DFT results

* cubic Mg$_3$Sc [Fm$\bar{3}$m, no. 225]: r2SCAN bulk modulus B 46 GPa